Co/Si-terminated CoSi(100) with F at the transition state for inward diffusion, between the most stable absorbed states of F at depths ≤ 2.15 Å and 2.15–4.3 Å, at 1.3 atoms/nm²; rev-vdW-DF2 (remark: the saddle leads to a state with a displaced host atom); F vibrational frequency (lower of two transverse modes, frozen lattice): 219 cm⁻¹; higher of the two F vibrational frequencies perpendicular to the path (host atoms fixed): 529 cm⁻¹